Q: What does HSE give for cesium sodium palladium hydride (CsNaPdH₂) (space group I4mm, no. 107) ((001) biaxial strain, ε = +0.75%)?
A: The calculated electronic band gap is 0.9 eV.